Formula & Symmetry & Case & Functional & Remark & Volume [Å³/atom] \\
\hline
MoOBr2 & C2/m & +1.2% biaxial strain in the (100) plane & LDA & - & 20.4 \\
orthorhombic La$_4$RhAg$_3$ & No. 25 & (100) plane strained biaxially by -1.5% & PET-OMat-S (machine-learned potential) & - & 27.6 \\
monoclinic ordered Ag$_2$CdSi$_{0.5}$Ge$_{0.5}$Se$_2$Te$_2$ & No. 5 & - & MACE-MPA-0 (machine-learned potential) & - & 30.1 \\
orthorhombic Cd3SSeTe & Imm2, #44 & - & MACE-MPA-0 (machine-learned potential) & - & 30.8 \\
monoclinic TaW$_7$ & No. 12 & uniaxial strain ε = +1.6% along [100] & PBEsol & - & 16.0 \\
hexagonal NTe & No. 187 & - & rev-vdW-DF2 & - & 15.2 \\
orthorhombic ordered VSi$_{0.5}$Ge$_{0.5}$ & No. 47 & - & rev-vdW-DF2 & - & 13.8 \\
hexagonal Hf$_2$FeN & No. 194 & - & HSE06 & doubtful & 15.0 \\